{"formula": "Sc5SbTe5", "sg": "C2/m", "xc": "r2SCAN+rVV10", "G-modulus [GPa]": 38, "Young's modulus (Y) [GPa]": 94}
{"formula": "barium iodide", "sg": "Pa-3", "xc": "DFT-HSE06", "magnetic moment per atom [μ_B/atom]": 0.00}